Compound; Symmetry; Theory; Result
monoclinic K3NaRu2O8; #15; r2SCAN; mass that the first step gives off as O2 1.1 %
orthorhombic CuCoCr2Te6; #25; r2SCAN+rVV10; "density 6.73 g/cm³; energy above competing phases 27 meV/atom; cohesive energy 3.47 eV/atom; states at Fermi level 0.35 per eV per atom"